When an O atom (bonded to 1 In and 2 Zn at 1.95 to 2.06 Å) in a-InZnO (In:Zn = 1:5) (pristine structure from quench run 4) is calculated with r2SCAN with semicore states (remark: such values missed their lab check; a learned potential made the glass), the ¹⁷O C_Q is -3.22 MHz.
When an O atom (bonded to 1 In, 1 Ga and 1 Zn; to 1 In, 1 Ga and 2 Zn without the defect; 2.70 Å from the defect) at interstitial H (charge +1; as a hydroxyl; nearest metals Ga at 2.3 Å, Zn at 2.4 Å, Zn at 2.4 Å, Ga at 2.7 Å and Zn at 2.7 Å) in amorphous In-Ga-Zn oxide (In:Ga:Zn = 1:3:2) is calculated with LAK on r2SCAN geometries (remark: such values missed their lab check; a learned potential made the glass), the ¹⁷O C_Q is 4.52 MHz.
We ran r²SCAN on an O atom (bonded to 1 In and 3 Zn; 1.68 Å from the defect) at an O vacancy holding two H (charge +2; as one H on metal and a hydroxyl; the missing O was bonded to 1 In and 3 Zn; nearest metals Zn at 1.9 Å, Zn at 2.0 Å, In at 2.2 Å, Zn at 2.2 Å and Zn at 2.8 Å) in a-InZnO (In:Zn = 1:2) (remark: such values missed their lab check; a learned potential made the glass) and found that its ¹⁷O C_Q is -1.80 MHz and its asymmetry parameter of the nuclear quadrupole interaction is 0.59.
We ran LAK on r2SCAN geometries on an O atom (bonded to 2 In, 1 Ga and 1 Zn; to 2 In and 1 Zn without the defect; 2.82 Å from the defect) at interstitial H (charge -1; as a hydroxyl; nearest metals Zn at 2.3 Å, In at 2.5 Å, Zn at 2.6 Å, In at 2.8 Å and In at 2.8 Å) in amorphous oxide with a metal composition of In:Ga:Zn = 2:1:3 (remark: such values missed their lab check; a learned potential made the glass; it may ionize in a larger cell; metals trap two of the electrons, and in HSE06 such forms are almost never as stable as charge +1) and found that its ¹⁷O C_Q is -2.14 MHz.
When an O atom (bonded to 1 In and 2 Ga; to 1 In and 3 Ga without the defect; 3.66 Å from the defect) at interstitial H (charge -1; as H on metal; nearest metals Ga at 1.5 Å, Ga at 2.6 Å, Ga at 2.7 Å, In at 2.8 Å and Ga at 3.1 Å) in amorphous In-Ga oxide (In:Ga = 1:5) is calculated with r²SCAN (remark: such values missed their lab check; a learned potential made the glass; usually not the lowest form at this charge; includes a lasting rearrangement of the glass), the ¹⁷O C_Q is 3.31 MHz and the asymmetry parameter of the nuclear quadrupole interaction is 0.87.
When an O atom (bonded to 1 In and 2 Ga; 2.50 Å from the defect) at an O vacancy (charge +2; the missing O was bonded to 1 In and 3 Ga; nearest metals Ga at 1.8 Å, Ga at 2.3 Å, In at 2.8 Å, Ga at 3.2 Å and Ga at 3.5 Å) in a-InGaO (In:Ga = 1:2) is calculated with HSE06 on r2SCAN geometries (remark: such values missed their lab check; a learned potential made the glass), the ¹⁷O C_Q is 4.39 MHz.
We ran LAK on r2SCAN geometries on an O atom (bonded to 2 Ga and 1 Zn; 2.85 Å from the defect) at an O vacancy holding one H (charge -1; as H on metal; the missing O was bonded to 2 Ga and 1 Zn; nearest metals Ga at 1.9 Å, Zn at 2.1 Å, Ga at 2.6 Å, Zn at 3.0 Å and Zn at 3.1 Å) in amorphous Ga-Zn oxide (Ga:Zn = 1:1) (remark: such values missed their lab check; a learned potential made the glass; metals trap two of the electrons) and found that its ¹⁷O C_Q is 4.14 MHz.
When an O atom (bonded to 1 Ga and 2 Zn; to 2 Ga and 2 Zn without the defect; 1.92 Å from the defect) at an O vacancy (charge +2; the missing O was bonded to 1 Ga and 3 Zn; nearest metals Zn at 2.3 Å, Zn at 2.4 Å, Zn at 2.7 Å, Ga at 3.0 Å and Ga at 3.5 Å) in a-GaZnO (Ga:Zn = 1:2) is calculated with LAK on r2SCAN geometries (remark: such values missed their lab check; a learned potential made the glass), the ¹⁷O C_Q is 4.54 MHz.
We ran r²SCAN on an O atom (bonded to 3 In and 1 Zn; 2.60 Å from the defect) at interstitial H (charge -1; as a hydroxyl; nearest metals Zn at 2.6 Å, In at 2.8 Å, Ga at 2.8 Å, In at 2.8 Å and Zn at 2.9 Å) in amorphous oxide with a metal composition of In:Ga:Zn = 3:1:2 (remark: such values missed their lab check; a learned potential made the glass; it may ionize in a larger cell; metals trap two of the electrons, and in HSE06 such forms are almost never as stable as charge +1) and found that its ¹⁷O C_Q is -1.96 MHz and its asymmetry parameter of the nuclear quadrupole interaction is 0.88.
We ran HSE06 on r2SCAN geometries on an O atom (bonded to 3 In and 1 Ga; 3.47 Å from the defect) at an O vacancy (charge +2; the missing O was bonded to 2 In and 1 Ga; nearest metals Ga at 2.0 Å, In at 2.3 Å, In at 2.6 Å, Ga at 2.9 Å and Ga at 3.7 Å) in amorphous In-Ga oxide (In:Ga = 2:1) (remark: such values missed their lab check; a learned potential made the glass) and found that its ¹⁷O C_Q is -2.44 MHz.
We ran LAK on r2SCAN geometries on an O atom (bonded to 2 In and 1 Ga; 2.51 Å from the defect) at interstitial H (charge -1; as H on metal; nearest metals In at 1.9 Å, In at 1.9 Å, In at 2.8 Å, Ga at 3.0 Å and Ga at 3.1 Å) in amorphous oxide with a metal composition of In:Ga:Zn = 2:3:1 (remark: such values missed their lab check; a learned potential made the glass; usually not the lowest form at this charge; includes a lasting rearrangement of the glass) and found that its ¹⁷O C_Q is 6.11 MHz.
We ran LAK on r2SCAN geometries on an O atom (bonded to 2 In and 2 Zn at 1.91 to 2.33 Å) in amorphous In-Ga-Zn oxide (In:Ga:Zn = 2:1:1) (defect-free, quenched sample 8) (remark: such values missed their lab check; a learned potential made the glass) and found that its ¹⁷O C_Q is 3.04 MHz.
When an O atom (bonded to 1 In and 2 Ga; 2.92 Å from the defect) at an O vacancy with one H 3.5 Å away (charge -1; as H on metal; the missing O was bonded to 1 In and 2 Ga; the metals nearest to the vacant site are In at 1.5 Å, Ga at 1.7 Å, In at 2.6 Å, Ga at 2.9 Å and Ga at 3.2 Å) in amorphous oxide with a metal composition of In:Ga:Zn = 1:2:1 is calculated with HSE06 on r2SCAN geometries (remark: such values missed their lab check; a learned potential made the glass; metals trap two of the electrons, and in HSE06 such forms are almost never as stable as charge +1), the ¹⁷O C_Q is 6.18 MHz.
We ran r²SCAN on an O atom (bonded to 2 In and 1 Ga; 2.84 Å from the defect) at an O vacancy (charge +2; the missing O was bonded to 2 In and 1 Ga; nearest metals In at 1.9 Å, In at 2.3 Å, Ga at 2.6 Å, Ga at 3.1 Å and In at 3.2 Å) in amorphous In-Ga oxide (In:Ga = 1:1) (remark: such values missed their lab check; a learned potential made the glass) and found that its ¹⁷O C_Q is 4.13 MHz and its asymmetry parameter of the nuclear quadrupole interaction is 0.23.
When an O atom (bonded to 2 In, 1 Ga and 1 Zn; 3.32 Å from the defect) at an O vacancy (charge 0; the missing O was bonded to 3 In and 1 Zn; nearest metals In at 1.7 Å, Zn at 1.8 Å, In at 2.1 Å, In at 2.6 Å and Zn at 3.5 Å) in amorphous oxide with a metal composition of In:Ga:Zn = 2:1:2 is calculated with r²SCAN (remark: such values missed their lab check; a learned potential made the glass), the ¹⁷O C_Q is -3.51 MHz and the asymmetry parameter of the nuclear quadrupole interaction is 0.34.
When an O atom (bonded to 2 Ga and 1 Zn; 3.90 Å from the defect) at an O vacancy holding two H (charge +2; as one H on metal and a hydroxyl; the missing O was bonded to 2 Ga and 1 Zn; nearest metals Ga at 1.8 Å, Ga at 2.1 Å, Zn at 2.5 Å, Ga at 2.9 Å and Ga at 3.1 Å) in a-GaZnO (Ga:Zn = 5:1) is calculated with HSE06 on r2SCAN geometries (remark: such values missed their lab check; a learned potential made the glass), the ¹⁷O C_Q is 5.58 MHz.